{"formula": "Zn4Sn2SiGeN8", "sg": "Pm", "xc": "PET-OMAD-S (machine-learned potential)", "Debye temperature Θ_D from the average sound velocity [K]": 519.5}
{"formula": "Rh5CoAl4", "case": "thin (110)-oriented layer, about 8 Å thick, with Cu for the outermost Al", "xc": "DFT-HSE06", "WF [eV]": 4.71}
{"formula": "ScAgP2Se6", "sg": "P-31c", "case": "ultrathin sheet, 3 layers", "xc": "r2SCAN+D3(BJ)", "cleavage energy E_cl [J/m²]": 0.32}
{"formula": "Zr3NiCu2Al3", "sg": "P31m", "case": "neutral antisite Cu on the Zr sublattice, 27-atom cell, from the pure elements", "xc": "DFT-r2SCAN", "E_f [eV]": 2.43}